First-principles data

Compound & Space group & Case & Theory & Surface energy γ [J m-2] \\
\hline
rhombohedral PbCdTe$_2$ & R-3m & (11-20) surface, 8.8 Å thick film & PET-OMAD-S (machine-learned potential) & 0.27 \\
rhombohedral InGaO$_3$ & R-3 & (0001) surface, 14.1 Å thick film & MACE-MPA-0+D3(BJ) (machine-learned potential) & 1.55 \\